Calculated properties

With r²SCAN, we obtain for a neutral tin-on-lead antisite (SnPb) (site 3 of 4) in Pb<sub>4</sub>Sn<sub>3</sub>S<sub>7</sub> (Cm) (42-atom cell, from the pure elements) a defect formation energy of 0.58 eV. Calculations on a neutral Zn vacancy (site 2 of 3) in CaAg2Zn9 (C2/m) (36-atom cell, from the pure elements) with PET-OMat-S (machine-learned potential) yield a defect formation energy of 0.50 eV. With SevenNet-0 (machine-learned potential), we obtain for a neutral silver vacancy (VAg) in Rb<sub>5</sub>AgSb<sub>2</sub> (R-3m) (32-atom cell, from the pure elements) a defect formation energy of 0.81 eV. Calculations on neutral interstitial tungsten (W<sub>i</sub>) in YWN<sub>3</sub> (Cmcm) (30-atom cell, from the pure elements) with LDA (remark: doubtful: it includes the strain energy of another functional's geometry) yield a defect formation energy of 3.42 eV. With r2SCAN+D3(BJ), we obtain for a neutral oxygen vacancy (VO) (next to 2 Hf and 1 Ti) in TiHf<sub>2</sub>NbO<sub>8</sub> (Cmmm) (24-atom cell, from the pure elements) (remark: doubtful: it includes the strain energy of another functional's geometry) a defect formation energy of 7.21 eV. Calculations on a neutral Sr vacancy in SrScPO (Pmc21) (32-atom cell, from the pure elements) with r²SCAN yield a defect formation energy of 6.12 eV. With PET-OMat-S (machine-learned potential), we obtain for a neutral aluminum vacancy (VAl) (site 2 of 3) in Al<sub>5</sub>P<sub>2</sub>Sb<sub>3</sub> (I-4m2) (50-atom cell, from the pure elements) a defect formation energy of 1.98 eV. With r2SCAN+SOC, we obtain for a neutral calcium vacancy (VCa) in Ca<sub>3</sub>TaNb<sub>3</sub>N<sub>8</sub> (R-3m) (30-atom cell, from the pure elements) (remark: doubtful: it includes the strain energy of another functional's geometry) a defect formation energy of 2.89 eV. With PET-OMAD-S (machine-learned potential), we obtain for a neutral C vacancy in Sc4InGeC2 (P-6m2) (32-atom cell, from the pure elements) a defect formation energy of 1.41 eV. With LDA, we obtain for a neutral platinum vacancy (VPt) in MgPtPdAg (Pmmm) (32-atom cell, from the pure elements) (remark: doubtful: it includes the strain energy of another functional's geometry) a defect formation energy of 1.68 eV. Calculations on a neutral hafnium-on-gallium antisite (HfGa) (next to 4 Ga, 2 Hf and 6 Ti) in HfTi<sub>5</sub>Ga<sub>6</sub> (Immm) (36-atom cell, from the pure elements) with r²SCAN yield a defect formation energy of 1.83 eV. Calculations on a neutral carbon vacancy (VC) (next to 1 Si and 3 Ti) in TiSi<sub>2</sub>NbC<sub>4</sub> (P3m1) (32-atom cell, from the pure elements) with PET-MAD-S 1.6 (machine-learned potential) yield a defect formation energy of 1.60 eV.